Computed values

Formula; System; Method; Remark; Core-level In 3d5/2 binding energy (from the vacuum level of the adsorbate-free surface, calibrated to one measured line) [eV]
In₂O₃(111) (bixbyite, hydroxylated, bridging OH: 3.4 nm⁻²); "surface In atom (bonded to 5 O; 1.5 Å below the adsorbate-free surface's top heavy atom) beside the adsorbed product of the step O-ZnEt* + H2O → O-Zn(OH)* + C2H6 (earlier: ZnEt2 binds at O-H and loses Et as C2H6), coverage 0.56 per nm²"; r2SCAN ΔSCF on r2SCAN+rVV10 geometries; "its lab check passed, but had no case like this; its calibration, in a metal, may not carry over; the product may have lower forms"; 448.77
clean (110)-oriented InAs surface; "surface In atom (bonded to 3 As, and to O of the adsorbate; 0.3 Å below the adsorbate-free surface's top heavy atom) beside the adsorbed product of the step MeOH → OMe* + H* (MeOH dissociates at a bond to H), coverage 0.64 per nm²"; PBEsol ΔSCF on r2SCAN+rVV10 geometries; "its lab check passed, but had no case like this; its calibration, in a metal, may not carry over; the product may have lower forms"; 448.70
clean (110)-oriented InP surface; "surface In atom (bonded to 2 P, and to O of the adsorbate; 0.6 Å below the adsorbate-free surface's top heavy atom) beside reacted RuO4 (split into O3Ru (on In and P) and O (on In and P)), coverage 0.68 per nm²"; PBEsol ΔSCF on r2SCAN+rVV10 geometries; "its lab check passed, but had no case like this; its calibration, in a metal, may not carry over; other products may be lower"; 449.88